At the r²SCAN level, Sc2RuHg in No. 123 shows a density of 8.62 g/cm³, an energy above competing phases of -24 meV/atom, a cohesive energy of 4.32 eV/atom and a states at Fermi level of 0.46 per eV per atom.
At the r²SCAN level, a (102)-oriented Ti4TaIr surface in No. 123 shows a work function of 4.06 eV.
According to r²SCAN, La2Ni3Ge in R-3m has a density of 8.35 g/cm³, an energy above competing phases of 153 meV/atom, a cohesive energy of 4.66 eV/atom and a states at Fermi level of 0.82 per eV per atom.
At the HSE06 level, CuMg2InSe4 in No. 121 shows a calculated least direct gap of 1.90 eV and a calculated band gap with spin-orbit coupling of 1.82 eV.
According to r²SCAN, the (40-1) surface of La2Co in C2/m (no spin) has a surface energy of 0.64 J/m².
According to r²SCAN, Reuss's bound at 300 K, BaY2O4 in No. 62 has a Reuss bulk modulus at 300 K by r2SCAN of 118.8 GPa.
According to r²SCAN, a (110)-oriented Ga3AlAs4 surface in No. 121 has a surface energy of 0.75 J/m².
At the HSE06 level, Y3AlO6 in Cmc21 shows a formation energy of -3.58 eV per atom.
According to r²SCAN, ZnInGaO4 in No. 160 has a volume of 11.7 Å³ per atom.
According to r²SCAN, the (010) surface of Ag2CdGeTeSe3 in Cm has an adsorption energy of whole H2 in r2SCAN of -0.07 eV.
At the r²SCAN+rVV10 level, Ca35AuN12Te18 in No. 1 shows a density of 4.17 g/cm³, an energy above competing phases of 37 meV/atom and a cohesive energy of 4.31 eV/atom.
At the r²SCAN, against HSE06's band edges level, the Sb_Se defect in MgZn2Se3 in No. 9 shows a defect's acceptor level, above the valence-band top of 1.43 eV and a defect's deepest level, from the nearer band edge of 1.35 eV.